Calculated properties

With DFT (r2SCAN), we obtain for Fe2Rh5Cu (I4/mmm) a Fe 3d PDOS at EF (states/eV/Fe atom) of 0.38, a Rh 4d PDOS at EF (states/eV/Rh atom) of 0.72 and a Cu 3d PDOS at EF (states/eV/Cu atom) of 0.14.

With DFT (r2SCAN), we obtain for BaLaCu10 (Pmmm) a Ba 5d PDOS at EF (states/eV/Ba atom) of 0.64, a La 5d PDOS at EF (states/eV/La atom) of 1.24, a La 4f PDOS at EF (states/eV/La atom) of 0.074 and a Cu 3d PDOS at EF (states/eV/Cu atom) of 0.12.

With DFT (r2SCAN), we obtain for La7NiRh4 (Cm) a La 5d PDOS at EF (states/eV/La atom) of 0.73, a La 4f PDOS at EF (states/eV/La atom) of 0.069, a Ni 3d PDOS at EF (states/eV/Ni atom) of 0.12 and a Rh 4d PDOS at EF (states/eV/Rh atom) of 0.14.

Calculations on CoGaSn (F-43m) with DFT (r2SCAN) yield a Co 3d PDOS at EF (states/eV/Co atom) of 1.08, a Ga 4s PDOS at EF (states/eV/Ga atom) of 0.041, a Ga 4p PDOS at EF (states/eV/Ga atom) of 0.32, a Sn 5s PDOS at EF (states/eV/Sn atom) of 0.033 and a Sn 5p PDOS at EF (states/eV/Sn atom) of 0.34.

With DFT (r2SCAN), we obtain for Pt3Cu2Zn (P-3m1) a Pt 5d PDOS at EF (states/eV/Pt atom) of 0.30, a Cu 3d PDOS at EF (states/eV/Cu atom) of 0.20 and a Zn 3d PDOS at EF (states/eV/Zn atom) of 0.006.

With DFT (r2SCAN), we obtain for Mg6ZnGa (Amm2) a Zn 3d PDOS at EF (states/eV/Zn atom) of 0.006, a Ga 4s PDOS at EF (states/eV/Ga atom) of 0.077 and a Ga 4p PDOS at EF (states/eV/Ga atom) of 0.46.

With DFT (r2SCAN), we obtain for Mn3Fe (Pmm2) a Mn 3d PDOS at EF (states/eV/Mn atom) of 0.47 and a Fe 3d PDOS at EF (states/eV/Fe atom) of 0.48.

With DFT (r2SCAN), we obtain for La3NiAg (C2/m) a La 5d PDOS at EF (states/eV/La atom) of 0.92, a La 4f PDOS at EF (states/eV/La atom) of 0.089, a Ni 3d PDOS at EF (states/eV/Ni atom) of 0.27 and an Ag 4d PDOS at EF (states/eV/Ag atom) of 0.040.